1. GaN (0001) face bearing H2O on one in four first-layer Ga atoms and OH on all the others, once it has adsorbed 3.8 HCl/nm², reaction HCl(g) → HCl(surface, split or whole), 1.05 nm² supercell: RPBE//r2SCAN+rVV10 (remark: not checked against measurements; a rebuilt layer, which a real surface needn't reach; the polar slab has an unscreened field; the starting surface has a lower form) coverage-averaged reaction energy, 0 → this coverage -0.60 eV, mean differential reaction energy over the coverage step from 1.9 per nm² to this coverage -0.38 eV
2. Rh(111) + 16.1 H/nm² (adsorbed on the bare surface), reaction H(g) → H(surface), 0.75 nm² supercell: r2SCAN+rVV10 (remark: this method missed its lab check; r2SCAN+rVV10's magnetism here may be an artefact) coverage-averaged reaction energy, 0 → this coverage -2.93 eV
3. initially bare W(110), after adsorbing 7.1 H per nm², reaction 1/2 H2(g) → H(surface), 0.85 nm² cell: r2SCAN+rVV10 (remark: this method missed its lab check) coverage-averaged reaction energy, 0 → this coverage -0.86 eV, mean differential reaction energy over the coverage step from 4.7 per nm² to this coverage -0.84 eV
4. F-substituted a-InGaZnO4 (initially bare, 6.0 O nm⁻² replaced, 2 F for each), reaction O(surface) + F2(g) → 2 F(surface) + 1/2 O2(g), 1.16 nm² supercell: HSE06//r2SCAN+rVV10 (remark: not checked against measurements; one patch of a glass that a learned potential made) coverage-averaged reaction energy, 0 → this coverage -4.77 eV
5. OH/NH-terminated β-Si3N4(0001) (6.0/6.0 per nm²) after swapping 0.7 OH per nm² for Cl, reaction OH(surface) + 1/2 Cl2(g) → Cl(surface) + 1/2 O2(g) + 1/2 H2(g), 1.50 nm² supercell: RPBE//r2SCAN+rVV10 (remark: not checked against measurements; the starting surface has a lower form) coverage-averaged reaction energy, 0 → this coverage 1.74 eV
6. Br-covered TiN(100) at a coverage of 11.2 Br atoms/nm², starting from the clean surface, reaction Br(g) → Br(surface), 0.71 nm² supercell: rev-vdW-DF2//r2SCAN+rVV10 (remark: not checked against measurements; a rebuilt layer, which a real surface needn't reach) coverage-averaged reaction energy, 0 → this coverage -2.60 eV
7. Mo(110) + 7.2 S/nm² (adsorbed on the bare surface), reaction S(g) → S(surface), 0.84 nm² supercell: RPBE//r2SCAN+rVV10 (remark: r2SCAN+rVV10 missed its lab check) coverage-averaged reaction energy, 0 → this coverage -5.46 eV
8. hydroxylated β-Ga2O3(010), with 5.8 terminal OH and 5.8 bridging OH per nm², after adsorbing 4.4 HF per nm², reaction HF(g) → HF(surface, split or whole), 1.37 nm² cell: r2SCAN+rVV10 (remark: not checked against measurements) coverage-averaged reaction energy, 0 → this coverage -1.36 eV, mean differential reaction energy over the coverage step from 2.9 per nm² to this coverage -1.34 eV
9. α-quartz SiO2(0001) terminated by 9.7 geminal silanols per nm², after OH → Cl exchange of 6.3 per nm², reaction OH(surface) + 1/2 Cl2(g) → Cl(surface) + 1/2 O2(g) + 1/2 H2(g), 1.44 nm² supercell: RPBE//r2SCAN+rVV10 (remark: not checked against measurements) coverage-averaged reaction energy, 0 → this coverage 1.88 eV
10. monolayer MoS2 with 1.4 S per nm² replaced by Cl, reaction S(surface) + HCl(g) + 1/2 H2(g) → Cl(surface) + H2S(g), 1.40 nm² supercell: r2SCAN+rVV10 (remark: not checked against measurements) coverage-averaged reaction energy, 0 → this coverage 1.68 eV
11. initially clean m-HfO2(-111) after O → 2 F exchange at 10.7 O sites per nm², reaction O(surface) + 2 HF(g) → 2 F(surface) + H2O(g), 1.31 nm² supercell: rev-vdW-DF2//r2SCAN+rVV10 (remark: not checked against measurements; a rebuilt layer, which a real surface needn't reach) coverage-averaged reaction energy, 0 → this coverage -1.44 eV, mean differential reaction energy over the coverage step from 6.9 per nm² to this coverage -1.08 eV
12. restructured fluorinated (-111)-oriented monoclinic ZrO2 surface with F, after exchanging 3.0 × 10¹⁴ O atoms/cm² for 2 F apiece, reaction O(surface) + F2(g) → 2 F(surface) + 1/2 O2(g), 1.33 nm² supercell: r2SCAN+rVV10 (remark: not checked against measurements; a rebuilt layer, which a real surface needn't reach) coverage-averaged reaction energy, 0 → this coverage -4.51 eV